First-principles data

C₃N₄Nb₄W₃ (P3m1), Zr_W (site 3 of 3), doped with 8.33% zirconium by r2SCAN => density of states within about 0.4 eV of the Fermi energy 0.214 states/eV per atom